Computed values

## monoclinic Cl2 Dy1 La1 O2 (space group P21/m)
r²SCAN+rVV10 results
ΔE_f: -3.6 eV per atom

## K2NaZn4InF12 (space group Imm2)
r²SCAN+rVV10 results
ΔE_f: -2.7 eV per atom